First-principles data

## ordered Ge0.5Si0.5O2 (C222_1), (110) slab, 10.0 Å film
PBE results
conduction band minimum below the vacuum level: 4.66 eV

## Bi2 Te3 (R-3m), isolated sheet, 1 layer
r²SCAN+D3(BJ) results
conduction band minimum below the vacuum level: 4.21 eV
observed: Bi2 Te3 (R-3m): electron affinity 5.2 eV

## low quartz (SiO2), (0001) slab, 5.5 Å film
HSE06@PBE results
conduction band minimum below the vacuum level: 4.21 eV
observed: SiO2 (amorphous): electron affinity 0.9 eV (300 K, approximate)

## monoclinic HfO2 (P2_1/c), (010) slab, 5.2 Å film
PBE results
remark: doubtful: the cell's symmetry or starting geometry may have kept it from a lower structure
conduction band minimum below the vacuum level: 2.06 eV
observed: HfO2 (phase not stated): electron affinity 2.5 eV

## β-Ge3N4 (P63/m), (0001) surface, 4.6 Å film
HSE06@PBE results
conduction band minimum below the vacuum level: 5.47 eV

## As2 S6 Ti1 Tl2 (P-3), (10-10) slab, 5.7 Å film
PW91 results
conduction band minimum below the vacuum level: 3.90 eV

## orthorhombic Ta3N5, (001) slab, 5.1 Å film
RPBE results
conduction band minimum below the vacuum level: 4.00 eV

## B1 C5 Li1 (Amm2), (010) slab, 11.5 Å film
r2SCAN results
conduction band minimum below the vacuum level: 5.00 eV